DFT results

Formula & Symmetry & Case & Theory & Remark & Result \\
\hline
rhombohedral Ga₇As₆Sb & R3m, No. 160 & - & DFT-r2SCAN & - & mean atomic volume 24 A^3/atom \\
orthorhombic NaKCs₂OI₂ & Immm, No. 71 & biaxial ε∥ = -1.2%, (001) plane & DFT-r2SCAN & - & E_strain 1.525 meV atom⁻¹; mean in-plane normal stress in the tension-positive convention -0.551 GPa \\
infinite-layer CuSrO₂ & - & under uniaxial strain of +1.5% in the [100] direction & DFT (LDA) & - & near-Fermi-level density of states (DOS, window half-width ≈ 0.2 eV) 0.183 states/eV per atom; average band velocity magnitude at EF 6.634 10⁵ m/s \\
B19 IrW & - & - & PET-OMat-S (machine-learned potential) & - & frequency of the lowest Γ-point optical mode (negative values denote imaginary frequencies) 84.89 1/cm \\
Hg3GeSe4 & C2 & - & rVV10 & - & density 7.180 g/cm³; mean nearest-neighbor separation 2.604 Å; lattice constant a 11.25 Å; unit-cell edge length b 6.557 Å; lattice parameter c 7.557 Å; conventional unit-cell parameter β 124.8 deg \\
Zn4OTe2S & P-42m & - & DFT-r2SCAN & - & density 5.504 g/cm³; mean nearest-neighbor separation 2.248 Å; lattice constant a 5.592 Å; lattice parameter c 5.449 Å; average distance from S to its 4 nearest neighbors 2.409 Å; average distance from Te to its 4 nearest neighbors 2.594 Å \\
monoclinic Mo₅Ta & P2/m, No. 10 & - & EAM (force field) & - & mean atomic volume 16 A^3/atom \\
monoclinic Cd₂C₃ & C2/m, No. 12 & - & DFT-HSE06 & without LO-TO splitting & ω_max(Γ) 1723 1/cm \\
Ti2Zn2NiCuAl2 & P-4m2 & - & optB86b-vdW & - & mean atomic volume 14 A^3/atom \\
monoclinic Mg₂BaSb₂ & C2/c, No. 15 & - & DFT-r2SCAN & - & shortest distance between magnesium and a neighbouring atom 2.795 Å \\
tetragonal CdLiPSe₄ & I4̄, No. 82 & - & DFT-PBEsol & - & elastic modulus C13 20.13 GPa; elastic modulus C33 30.23 GPa; elastic modulus C44 10.35 GPa; Poisson's ratio νH in the Hill approximation 0.340; polycrystalline longitudinal sound velocity 2.805 km s⁻¹; speed of sound (shear waves, polycrystal) 1.381 km s⁻¹ \\
tetragonal ordered AlAs₀.₅P₀.₂₅Sb₀.₂₅ & I4̄, No. 82 & - & DFT-HSE06 & - & density 3.590 g/cm³; mean nearest-neighbor separation 2.449 Å; lattice constant a 5.751 Å; lattice parameter c 11.48 Å; mean bond length between the Al site and its 4 nearest neighbours 2.491 Å \\